With r2SCAN+rVV10, we obtain for chalcopyrite BeSiAs2 an E_f of -0.30 eV/atom.

Calculations on Hf2Ti6WN9 in R3m with r2SCAN meta-GGA yield a ρ_calc of 8.73 g/cm³, a decomposition energy (negative if stable) of 105 meV per atom, a cohesion energy of 6.80 eV/atom and a DOS at the Fermi level of 0.45 per eV per atom.

With r2SCAN meta-GGA, we obtain for Sr2ZnAsN in P4/mmm a net spin moment of 0.00 μB/atom.

Calculations on the (10-10) face of ThO(CO3) (thorium oxycarbonate) in P-62c with r2SCAN+rVV10 yield a valence band maximum below the vacuum level of 6.01 eV.